Simulation summary

Calculations on Gd2Te2Se (R-3m, No. 166) with DFT (r2SCAN) yield a shear modulus of elasticity of 13 GPa and a Young's modulus of 31 GPa.
With DFT (r2SCAN), we obtain for Zr3Ti2Si3 (Pnma) a shear modulus of elasticity of 81 GPa and a Young's modulus of 203 GPa.
Calculations on aluminum monoxycarbide (Pna21, No. 33) with DFT (r2SCAN) yield a shear modulus of elasticity of 92 GPa and a Young's modulus of 233 GPa.
Calculations on Cr5S8 (C2/m, No. 12) with DFT (r2SCAN) yield a shear modulus of elasticity of 31 GPa and a Young's modulus of 78 GPa.
With DFT (r2SCAN), we obtain for Cd2SnGeN4 (I-42m) a shear modulus of elasticity of 59 GPa and a Young's modulus of 157 GPa.
Calculations on Ti2ReAl (Fm-3m) with DFT (PBEsol) yield a shear modulus of elasticity of 77 GPa and a Young's modulus of 202 GPa.
With DFT (r2SCAN), we obtain for Li4(BH4)(NH2)3 (I213, No. 199) a shear modulus of elasticity of 12 GPa and a Young's modulus of 32 GPa.
With DFT (r2SCAN), we obtain for Rb2Cr4O13 (P21/c, No. 14) a shear modulus of elasticity of 7 GPa and a Young's modulus of 19 GPa.
With DFT (r2SCAN), we obtain for Hf14Ru20Ga11 (I4/m, No. 87) a shear modulus of elasticity of 111 GPa and a Young's modulus of 282 GPa.
With r2SCAN+U, we obtain for NiAlCrGeO6 (R3) a shear modulus of elasticity of 124 GPa and a Young's modulus of 316 GPa.
With r2SCAN+U+rVV10, we obtain for LiVF6 (P21, No. 4) a shear modulus of elasticity of 9 GPa and a Young's modulus of 23 GPa.
With DFT (r2SCAN), we obtain for Sr6Zr2SnO10S2 (P-1, No. 2) a shear modulus of elasticity of 59 GPa and a Young's modulus of 149 GPa.
With DFT (r2SCAN), we obtain for Mg2Zn22S23 (Pm) a shear modulus of elasticity of 33 GPa and a Young's modulus of 86 GPa.
Calculations on CsZn3I7 (P3m1, No. 156) with r2SCAN+rVV10 yield a shear modulus of elasticity of 8 GPa and a Young's modulus of 19 GPa.
With DFT (r2SCAN), we obtain for Ta7C6 (I4/mmm, No. 139) a shear modulus of elasticity of 178 GPa and a Young's modulus of 450 GPa.
Calculations on Ta8N13 (Pmm2, No. 25) with DFT (r2SCAN) yield a shear modulus of elasticity of 101 GPa and a Young's modulus of 267 GPa.
With r2SCAN+D4, we obtain for V2O5·H2O (P1, No. 1) a shear modulus of elasticity of 31 GPa and a Young's modulus of 77 GPa.
With r2SCAN+rVV10, we obtain for TaNbSi4 (Amm2) a shear modulus of elasticity of 87 GPa and a Young's modulus of 223 GPa.
Calculations on ZnGaAlGeP4 (I-4, No. 82) with r2SCAN+rVV10 yield a shear modulus of elasticity of 55 GPa and a Young's modulus of 136 GPa.
With r2SCAN+rVV10, we obtain for RbNbTe2 (P63/mmc) a shear modulus of elasticity of 31 GPa and a Young's modulus of 76 GPa.
Calculations on ScCoSi (Pnma, No. 62) with DFT (r2SCAN) yield a shear modulus of elasticity of 89 GPa and a Young's modulus of 217 GPa.
Calculations on Lu3ScAl8 (R3m, No. 160) with DFT (r2SCAN) yield a shear modulus of elasticity of 75 GPa and a Young's modulus of 176 GPa.
With DFT (r2SCAN), we obtain for CsLuHf2O6 (R-3, No. 148) a shear modulus of elasticity of 29 GPa and a Young's modulus of 73 GPa.
Calculations on BeB12H12 (C2/c, No. 15) with DFT (r2SCAN) yield a shear modulus of elasticity of 7 GPa and a Young's modulus of 16 GPa.
Calculations on Y3O (P6322, No. 182) with DFT (r2SCAN) yield a shear modulus of elasticity of 40 GPa and a Young's modulus of 101 GPa.
With r2SCAN+rVV10, we obtain for monoclinic Sr2CdWO6 a shear modulus of elasticity of 56 GPa and a Young's modulus of 150 GPa.
With DFT (r2SCAN), we obtain for Co2NbGa (Fm-3m) a shear modulus of elasticity of 99 GPa and a Young's modulus of 257 GPa.
Calculations on Li4Cd3Ga (P-4m2, No. 115) with r2SCAN+rVV10 yield a shear modulus of elasticity of 24 GPa and a Young's modulus of 61 GPa.
Calculations on Ti2TaZnC2 (P63/mmc) with DFT (r2SCAN) yield a shear modulus of elasticity of 106 GPa and a Young's modulus of 262 GPa.
Calculations on Na4Pt7Ga6 (Im-3m, No. 229) with DFT (r2SCAN) yield a shear modulus of elasticity of 47 GPa and a Young's modulus of 123 GPa.
Calculations on Cu2InO4 (I41/a, No. 88) with r2SCAN+U+rVV10 yield a shear modulus of elasticity of 72 GPa and a Young's modulus of 192 GPa.
With r2SCAN+rVV10, we obtain for La3NTe (Cmcm, No. 63) a shear modulus of elasticity of 34 GPa and a Young's modulus of 87 GPa.